| compound | space group | system | method | remark | quadrupole coupling eQVzz/h of ²⁷Al [MHz] | net spin on the atom (in its Voronoi cell) [electrons] |
|---|---|---|---|---|---|---|
| α-alumina | #167 | hafnium–vacancy complex (Hf(Al)–V(O)), charge -1, spin 1, about C1 symmetry, nucleus: Al with 5 O at 1.88 to 2.02 Å, 3.02 Å from the atom with the most spin | r2SCAN on HSE06 geometries | the ground state is unsure | -5.70 | 0.092 |